Simulation summary

We ran r2SCAN meta-GGA on Hf₈S (No. 189) and found that its V/N is 20.8 Å^3/atom. We ran r2SCAN meta-GGA on Hf₂O₁₃Ti₂V₂ (No. 35) and found that its V/N is 12.5 Å^3/atom. When MnFeSi2 (P21) is calculated with r2SCAN meta-GGA, the V/N is 11.4 Å^3/atom. When CeSn7O16 (Fmmm) is calculated with HSE06 hybrid DFT, the V/N is 12.5 Å^3/atom.